Simulation summary

| Formula | System | Theory | Remark | Result |
|---|---|---|---|---|
| monoclinic HfO2(010) between Mo(110) electrodes with 5.6 more O per nm² | Hf atom (bonded to 1 N at 2.03 Å and 5 O at 2.11 to 2.21 Å; bonded to the added N; 3.2 Å into the monoclinic HfO2(010) from the electrode's outer plane) at N on O's site (4.5 Å into the monoclinic HfO2(010) from the electrode's outer plane) in a stack | r2SCAN ΔSCF | atoms' shifts narrowly missed their lab check; one small model of the interface; the shift's zero is unsure by a few tenths of an eV; the frozen core made Hf's shifts 21% too large in test molecules | Hf 4f CLS vs. the average BE 3–5.5 Å from the metal in defect-free m-HfO₂(010) -0.77 eV |
| clean W(110) surface | Zr atom (bonded to 4 Cl, and to 4 W of the surface) of intact adsorbed ZrCl4, areal coverage of 0.88 per square nanometer | PBEsol ΔSCF on r2SCAN+rVV10 geometries | not checked against measurements; partly dissociated, with a bond stretched by over 18%; less sure for a transition metal in a compound | EB(Zr 3d5/2) + Φ(adsorbate-free surface) − EB(Zr 3d5/2 of Zr bonded to 4 Cl in gas-phase ZrCl₄) -4.46 eV |